compound, symmetry, system, experiment, theory, result
HfCo3B2, P6/mmm, "wavelength: 633, thickness: 10", -, DFT (PBEsol), lowest plasma energy ħω_p over all polarisations 2.75 eV; intermediate-to-maximum principal plasma frequency ratio 0.41; R at 633 nm 59 %; quasi-static Q_LSPR (−ε1/ε2) at 633 nm 0.25; perceptual lightness L* 80; CIE a* -1
LaRu2In2B, P4/mmm, -, -, r2SCAN meta-GGA, Allen-Dynes logarithmic average frequency ωln calculated with the r2SCAN functional 12.5 meV; twice the first moment of the Eliashberg function α²F(ω) 73 meV²
barium platinum hydride BaPtH₃, I4/mcm, -, -, DFT (PBEsol), heat of formation -0.6 eV/atom
sodium thallium selenide Na₃TlSe, I4/mmm, -, -, r2SCAN+rVV10, lowest plasma energy ħω_p over all polarisations 0.02 eV; solar absorption efficiency of a flat surface 40 %; quasi-static Q_LSPR (−ε1/ε2) at 633 nm 0.01; R at 633 nm 70 %
silver barium sulfide Ag₂BaS₂, I4₁/amd, temperature: 300, -, "Boltzmann equation in PET-MAD, on a structure that the potential relaxed and DFT didn't", "mode-averaged relative phonon linewidth ⟨Γ/ω⟩ (MLFF + BTE, 300 K) 11.3 %"
barium hafnium nitride BaHfN₂, P4/nmm, -, -, "an independent-particle absorption spectrum (r2SCAN+rVV10, shifted to HSE06's gap)", high-frequency dielectric constant ε∞ in the independent-particle approximation 6.26; independent-particle birefringence Δn in the long-wavelength limit 0.121; static refractive index in the independent-particle approximation 2.50; spread of the absorption onset energy E_onset between polarisations 0.50 eV; computed offset of the absorption edge above Eg 0.05 eV
intermetallic BaPd₂Cd₂, I4/mmm, -, -, r2SCAN meta-GGA, ⟨σ_abs⟩/V over the 700–1350 nm band for a small sphere in H₂O 6.8 μm² per μm³; ⟨σ_abs⟩/V over the 400–700 nm band for a small sphere in H₂O 23.2 μm² per μm³
t-SnBaF₄, -, -, "density = 5.15 g/cm³ (tetragonal, X-ray density)", HSE06 hybrid DFT, computed lowest direct bandgap 4.80 eV; D_calc 4.99 g/cm3
ZrAg₂TeO₆, R3̄, -, -, "r2SCAN, averaged at 300 K", average hole effective mass 2.85 m_e
rhenium platinum silicide Re₂Pt₄Si, P4/mmm, -, -, r2SCAN meta-GGA, cell volume per atom 15 A^3/atom
intermetallic KCdTl, Imma, -, -, r2SCAN meta-GGA, D_calc 6.29 g/cm3; energy relative to competing phases 58 meV atom⁻¹; atomization energy per atom 1.44 eV/atom; density of states at the Fermi level 0.48 per eV per atom
barium calcium titanium oxide BaCaTi₂O₆, Pmc2₁, -, -, r2SCAN meta-GGA, cell volume per atom 12 A^3/atom
LaP3O9, P21/c, -, -, r2SCAN meta-GGA, net magnetization 0.0 μ_B/atom
mercury indium antimonide HgInSb, P6₃/mmc, -, -, r2SCAN+rVV10, majority-minus-minority spin polarisation of the current 0.0 %
potassium iron selenide KFeSe₂, C2/c, -, -, r2SCAN+rVV10, cell volume per atom 27 A^3/atom
lithium calcium iron arsenide LiCaFeAs₂, P2₁/c, -, -, r2SCAN meta-GGA, "DOS effective mass of electrons mde 1.19 m_e; minimum directional electron effective mass 0.84 m_e; effective electron mass mn* in the direction of largest mass 2.30 m_e; energy of the next band above the CBM at the same k-point, relative to the CBM 0.09 eV; hole DOS mass 0.82 m_e; minimum eigenvalue of the hole effective-mass tensor 0.39 m_e"